Compound	Space group	System	Theory	Remark	⁵⁹Co Fermi contact coupling constant [MHz]	⁵⁹Co anisotropic HFCC T (A∥ = a_iso + 2T) [MHz]
cubic BN	F4̄3m	Co substitutional on B (CoB), charge -1, spin 3/2, about Td symmetry, nucleus: Co with 4 N at 1.82 Å, part of the defect and with the most spin	PBEsol on HSE06 geometries	transition-metal guests' couplings missed their lab check; the orbital term is left out, and may be large	-67.8	0.00
anatase TiO2	I41/amd	Co on Ti's site, charge -1, spin 2, about Cs symmetry, nucleus: Co with 6 O at 1.88 to 2.09 Å, part of the defect and with the most spin	r2SCAN on HSE06 geometries	transition-metal guests' couplings missed their lab check; the orbital term is left out, and may be large; in a test radical the isotropic part was over 25% off the all-electron value	-137	42.1
HfSiO4	I41/amd	Co on Hf's site, charge 0, spin 5/2, about Cs symmetry, nucleus: Co with 6 O at 1.98 to 2.12 Å, part of the defect and with the most spin	HSE06	transition-metal guests' couplings missed their lab check; the orbital term is left out, and may be large	-142	34.6